LDA gives substitutional antimony on the arsenic site (Sb_{As}) (site 1 of 2) in B5N3As2 (Cm) (1/6 substitution) (remark: doubtful: it includes the strain energy of another functional's geometry) a substitution energy of 3.12 eV.
HSE06 predicts that substitutional boron on the carbon site (B_{C}) in Ti4AuZnC2 (P-6m2) (1/8 substitution) (remark: doubtful: it includes the strain energy of another functional's geometry) has a substitution energy of 1.45 eV.
r²SCAN predicts that substitutional platinum on the rhodium site (Pt_{Rh}) in C15 LuRh2 (1/16 substitution) has a substitution energy of -0.61 eV.
LDA predicts that substitutional arsenic on the tellurium site (As_{Te}) (site 1 of 2) in Zr3SSe3Te2 (P3m1) (1/8 substitution) (remark: doubtful: it includes the strain energy of another functional's geometry) has a substitution energy of 1.00 eV.
rVV10 gives substitutional vanadium on the bismuth site (next to 3 S) in sulphotsumoite (Bi3Te2S) (1/18 substitution) a substitution energy of 0.13 eV.
r²SCAN gives substitutional selenium on the sulfur site (Se_{S}) (next to 1 Ag, 2 Y and 1 Zr) in YAgZrS4 (Imma) (1/16 substitution) a substitution energy of 0.44 eV.
PET-OMat-S (machine-learned potential) gives substitutional phosphorus on the sulfur site (P_{S}) (3-fold site) in Ag2Cr2SiS6 (C2/m) (1/18 substitution) (remark: not the ground state) a substitution energy of 1.53 eV.
PBEsol predicts that substitutional gold on the copper site (Au_{Cu}) in CuFeCoGe2 (P2/c) (1/6 substitution) has a substitution energy of 0.54 eV.
MACE-MPA-0 (machine-learned potential) gives substitutional cadmium on the mercury site (Cd_{Hg}) in MgHgSe2 (P21/m) (1/8 substitution) (remark: doubtful) a substitution energy of -0.62 eV.
optPBE-vdW gives substitutional lithium on the tin site (Li_{Sn}) in L12 Pt3Sn (1/8 substitution) a substitution energy of -0.35 eV.
r2SCAN+SOC gives substitutional vanadium on the tantalum site (site 1 of 3) in Ta6MoC7 (C2/m) (1/18 substitution) (remark: doubtful: it includes the strain energy of another functional's geometry) a substitution energy of 0.39 eV.
SevenNet-0 (machine-learned potential) predicts that substitutional cadmium on the antimony site (Cd_{Sb}) in Pt5SnSb (P4/mmm) (1/4 substitution) has a substitution energy of 0.71 eV.
PBEsol predicts that substitutional sulfur on the carbon site (S_{C}) (site 2 of 5) in 15R-SiC (1/35 substitution) has a substitution energy of 3.22 eV.
PBEsol gives Bi substituting for Mg in orthorhombic MgGeN2 (Pna21) (1 in 8) a substitution energy of 5.79 eV.
MS-B86bl gives substitutional nickel on the iron site (Ni_{Fe}) in τ4-FeAl3Si2 (Pbcn) (1/4 substitution) (remark: doubtful) a substitution energy of 0.16 eV.
BEEF-vdW gives substitutional zirconium on the titanium site (Zr_{Ti}) (site 1 of 2) in HfTi4Se8Te2 (P-3m1) (1/12 substitution) (remark: doubtful: it includes the strain energy of another functional's geometry) a substitution energy of -0.67 eV.
PBEsol gives substitutional cadmium on the mercury site (Cd_{Hg}) (next to 1 S and 3 Se) in Hg3SSe2 (Cm) (1/18 substitution) a substitution energy of -0.74 eV.
SevenNet-0 (machine-learned potential) gives substitutional lead on the bismuth site (Pb_{Bi}) in La2BiSbTe2 (P-4m2) (1/4 substitution) a substitution energy of 0.23 eV.
HSE06 predicts that substitutional lead on the tungsten site (Pb_{W}) in WPt2 (Immm) (1/9 substitution) has a substitution energy of 1.95 eV.
SevenNet-0 (machine-learned potential) predicts that substitutional vanadium on the silicon site in TaSi2 (P3212) (1/18 substitution) has a substitution energy of 0.52 eV.
r²SCAN predicts that Ag substituting for Nb in InNbO4 (P2/c) (1 in 4) has a substitution energy of 12.65 eV.
TM predicts that substitutional magnesium on the aluminum site (Mg_{Al}) (site 2 of 6) in GaAl6NP6 (Cm) (1/18 substitution) (remark: doubtful: it includes the strain energy of another functional's geometry) has a substitution energy of 1.18 eV.
HSE06 gives substitutional aluminum on the indium site (Al_{In}) (site 2 of 2) in In4Ga2P3Sb3 (P1) (1/8 substitution) (remark: doubtful: it includes the strain energy of another functional's geometry) a substitution energy of -0.33 eV.
SevenNet-0+D3(BJ) (machine-learned potential) gives Cl substituting for O in Ba2RuInO6 (Fm-3m) (1 in 18) (remark: not the ground state) a substitution energy of 1.12 eV.
PBEsol predicts that substitutional nickel on the gallium site (Ni_{Ga}) in wurtzite GaP (P63mc) (1/18 substitution) (remark: doubtful) has a substitution energy of 1.42 eV.
MACE-MPA-0 (machine-learned potential) gives substitutional carbon on the boron site (C_{B}) (9-fold site) in HfNb2B4 (Immm) (1/20 substitution) a substitution energy of 1.63 eV.
PBEsol predicts that Mo substituting for Ag in Ag2HgSnSe4 (Pmn21) (1 in 8) (remark: doubtful) has a substitution energy of 1.62 eV.
LDA predicts that substitutional rhenium on the scandium site (Re_{Sc}) in thortveitite (Sc2Si2O7) (C2/m) (1/8 substitution) (remark: doubtful: it includes the strain energy of another functional's geometry) has a substitution energy of 9.21 eV.
PBEsol predicts that Ti substituting for Fe in ε-FeSi (P213) (1 in 16) has a substitution energy of 0.27 eV.
r2SCAN+SOC gives substitutional bismuth on the antimony site (Bi_{Sb}) (4-fold site) in Ca2Rh4InSb3 (C222) (1/9 substitution) (remark: doubtful: it includes the strain energy of another functional's geometry) a substitution energy of 0.96 eV.
r²SCAN gives W substituting for Ti in Ti2Ga (I4/mmm) (1 in 18) a substitution energy of 0.85 eV.
PET-OMat-S (machine-learned potential) predicts that substitutional scandium on the zinc site (Sc_{Zn}) in kesterite Cu2ZnGeS4 (1/5 substitution) has a substitution energy of -1.62 eV.